RbSrDyCl6 (space group P-31c) / r2SCAN+rVV10 shifted to the HSE06 gap / refractive index at 589 nm (across c) 1.64 / refractive index at 589 nm (along c) 1.62
C$_{11}$H$_{9}$F$_{3}$N$_{2}$O$_{3}$ (space group P-1) / r2SCAN+rVV10 shifted to the HSE06 gap / refractive index at 589 nm (at 54° from a) 1.54 / refractive index at 589 nm (at 19° from b) 1.79 / refractive index at 589 nm (at 23° from c) 1.90
TlAc$_{2}$PuO$_{8}$ (space group P2/m) / r2SCAN shifted to the HSE06 gap / refractive index at 589 nm (at 32° from a) 2.19 / refractive index at 589 nm (along b) 2.36 / refractive index at 589 nm (at 40° from c) 2.45
monoclinic Sr$_{2}$SiO$_{4}$ / r2SCAN shifted to the HSE06 gap / refractive index at 589 nm (at 13° from c) 1.73 / refractive index at 589 nm (at 40° from a) 1.74 / refractive index at 589 nm (along b) 1.76 [expt.: refractive index 1.732 (monoclinic, at 589 nm, middle principal value)]
LiY$_{2}$MoO$_{6}$ (space group P2$_{1}$/c) / r2SCAN+U shifted to the HSE06 gap / refractive index at 589 nm (at 24° from c) 2.24 / refractive index at 589 nm (along b) 2.33 / refractive index at 589 nm (at 57° from a) 2.54
NaAgSn2Br6 (space group R3) / r2SCAN+rVV10 shifted to the HSE06 gap / refractive index at 589 nm (across c) 2.32 / refractive index at 589 nm (along c) 2.28
Sr$_{2}$FeWO$_{6}$ (space group P-1) / r2SCAN+U shifted to the HSE06 gap / refractive index at 589 nm (at 22° from b) 2.44 / refractive index at 589 nm (at 12° from a) 2.52 / refractive index at 589 nm (at 18° from c) 2.74
TiSnO4 (space group I-4m2) / r2SCAN shifted to the HSE06 gap / refractive index at 589 nm (across c) 2.15 / refractive index at 589 nm (along c) 2.11